Q: What does TASK give for LiSrAlF₆ (LiSAF)?
A: The calculated TASK lowest direct band gap minus fundamental band gap is 0.04 eV.